DFT results

| formula | space group | case | functional | computed band gap [eV] |
|---|---|---|---|---|
| rhombohedral cesium tribromogermanate | #160 | under biaxial strain of +2% in the (0001) plane | GW (G0W0 from PBE) | 2.83 |